DFT results

In2GeO2 [Immm]; r²SCAN; E_form -0.92 eV per atom
TlRuO4 [P21/c]; HSE06; net magnetization 0.00 μB/atom
(01-11) Mg2 Sb2 Sr1 surface [P-3m1]; r²SCAN; surface formation energy 0.44 J/m^2
Ge1 Y3 [Cmcm]; the learned potential PET-MAD, at its own relaxed structure and not DFT's; mean atomic volume of the MLFF-optimized structure 28.41 Å3/atom; MLIP formation energy (MLIP-relaxed structures) -0.570 eV per atom; ΔE_MLIP vs. competing phases (all phases MLIP-relaxed) 60 meV atom⁻¹
Cu1 Ga1 Te4 Zn2 [I-42m]; r²SCAN+rVV10; crystal density 5.85 g/cm3; energy above the convex hull of competing phases 5 meV atom⁻¹; cohesive energy 2.99 eV per atom
CsTl2Fe3O6 [P321]; r²SCAN+rVV10; maximum atomic magnetic moment μ_max 3.47 μB; spontaneous magnetization 0.00 T; energy of the lowest non-ferromagnetic order relative to the ferromagnetic state -463 meV per magnetic atom
Al2 O6 Sc1 Y1 [C2/c]; r²SCAN; E_form -3.60 eV per atom
O6 Tc1 Te2 [P4bm]; HSE06; calculated minimum direct band gap 2.78 eV
Ge3 N4 W1 [P-1]; r²SCAN; crystal density 6.64 g/cm3; energy above the convex hull of competing phases 19 meV atom⁻¹; cohesive energy 5.09 eV per atom; density of states at the Fermi energy 0.04 per eV per atom
Cs1 O2 Sb1 [C2/c]; r²SCAN; E_form -1.64 eV per atom
Al1 O4 P1 [Cc]; r²SCAN; crystal density 2.15 g/cm3; energy above the convex hull of competing phases 203 meV atom⁻¹; cohesive energy 5.71 eV per atom [observed: Al1 O4 P1 (phase not stated): density = 2618 kg/m³ (single crystal)]
Li6Ni2CuN3 [P-31m], (11-20) surface; r²SCAN; workfunction 2.29 eV